Computed values

Formula; Symmetry; System; Method; Remark; Result
Fe2Pt3Ni; P4/mmm, No. 123; -; PBEsol; -; "density of states within about 0.2 eV of the Fermi energy 1.062 states/eV per atom; spin polarization around the Fermi energy -25.98 %; polycrystalline shear modulus in the Voigt-Reuss-Hill approximation 106.3 GPa; polycrystalline Young's modulus (Hill) 277.2 GPa; C11 435.8 GPa; C12 107.5 GPa"
Ta4AuSiC2 (11-20) surface; P-6m2, No. 187; 4.8 Å slab; SOGGA; -; density of states within about 0.2 eV of the Fermi energy 0.468 states/eV per atom
CaIn2Ge2 (11-20) surface; P-3m1, No. 164; 6.6 Å slab; optB88-vdW; -; density of states within about 0.2 eV of the Fermi energy 0.360 states/eV per atom
Ti3V2N4; C2/m, No. 12; -; HSE06; -; density of states within about 0.2 eV of the Fermi energy 0.170 states/eV per atom
NiAu6Cu5 (001) surface; Immm, No. 71; 11.9 Å slab; r2SCAN; -; density of states within about 0.2 eV of the Fermi energy 0.373 states/eV per atom
Ir2Co; I4/mmm; -; HSE06; -; "density of states within about 0.2 eV of the Fermi energy 0.554 states/eV per atom; spin polarization around the Fermi energy 9.69 %; highest spin moment of any atom 2.220 μB"
CrAl (101) surface; P4/nmm, No. 129; 10.6 Å slab; HSEsol; -; density of states within about 0.2 eV of the Fermi energy 0.349 states/eV per atom
Cu2AlTeSe2 (110) surface; Cmc21, No. 36; 11.9 Å slab; r2SCAN; -; density of states within about 0.2 eV of the Fermi energy 0.610 states/eV per atom
Ir2InO6; P-31m, No. 162; -; PBEsol; doubtful: the cell's symmetry or starting geometry may have kept it from a lower structure; "density of states within about 0.2 eV of the Fermi energy 0.871 states/eV per atom; spin polarization around the Fermi energy 16.56 %; highest spin moment of any atom 0.224 μB"
WCo5; P-62m; (10-10) surface, 7.5 Å film; PBEsol; -; "density of states within about 0.2 eV of the Fermi energy 1.341 states/eV per atom; spin polarization around the Fermi energy -49.58 %; highest spin moment of any atom 1.446 μB"
AuAg6Zn2; -; thin film exposing the (110) face, thickness t ≈ 11 Å (ordered-cell indices), Pd substitution at the outermost Ag sites; HSE06; -; density of states within about 0.2 eV of the Fermi energy 0.230 states/eV per atom
MoAl (100) surface; P4/nmm, No. 129; 9.6 Å slab; PBEsol; -; density of states within about 0.2 eV of the Fermi energy 0.782 states/eV per atom
BaCu8P4 (100) surface; P-1, No. 2; 5.0 Å slab; HSE06; -; density of states within about 0.2 eV of the Fermi energy 0.353 states/eV per atom
Au2Cu3; -; thin film exposing the (001) face, around 15 Å in thickness; HSEsol+SOC; -; density of states within about 0.2 eV of the Fermi energy 0.216 states/eV per atom
W2IrRh; P4/mmm; -; PBEsol; -; "density of states within about 0.2 eV of the Fermi energy 0.451 states/eV per atom; avg. Fermi velocity vF 7.267 10⁵ m/s; polycrystalline shear modulus in the Voigt-Reuss-Hill approximation 188.5 GPa; polycrystalline Young's modulus (Hill) 477.8 GPa; C11 695.6 GPa; C12 103.2 GPa"
ScZnIn; P-62m, No. 189; -; LDA; -; density of states within about 0.2 eV of the Fermi energy 0.741 states/eV per atom
Pt4AuSn (001) surface; P21/m, No. 11; 20.8 Å slab; r2SCAN; -; density of states within about 0.2 eV of the Fermi energy 0.667 states/eV per atom
VCoSi; Pnma; (001) surface, 10.1 Å film; BLYP; -; density of states within about 0.2 eV of the Fermi energy 1.072 states/eV per atom
HfZr2Cu (110) surface; P4/mmm, No. 123; 4.4 Å slab; r2SCAN+D3(BJ)-ATM+SOC; -; density of states within about 0.2 eV of the Fermi energy 0.921 states/eV per atom
TiB; Pnma, No. 62; -; LDA; -; density of states within about 0.2 eV of the Fermi energy 0.522 states/eV per atom
Si3CSn2 (010) surface; Cm, No. 8; 5.8 Å slab; r2SCAN; -; density of states within about 0.2 eV of the Fermi energy 0.336 states/eV per atom
Mn3Ga4; R-3m, No. 166; -; PBEsol; -; "density of states within about 0.2 eV of the Fermi energy 0.530 states/eV per atom; spin polarization around the Fermi energy -45.31 %; polycrystalline shear modulus in the Voigt-Reuss-Hill approximation 49.46 GPa; polycrystalline Young's modulus (Hill) 130.7 GPa; C11 214.7 GPa; C12 113.2 GPa"
CaAuAl (10-10) surface; P-62m, No. 189; 18.5 Å slab; r2SCAN; -; density of states within about 0.2 eV of the Fermi energy 0.469 states/eV per atom
CoPd2 (001) surface; C2/m, No. 12; 5.9 Å slab; r2SCAN; doubtful: this method may have relaxed the cell to another structure than the given one; "density of states within about 0.2 eV of the Fermi energy 0.626 states/eV per atom; spin polarization around the Fermi energy -54.23 %; highest spin moment of any atom 2.316 μB"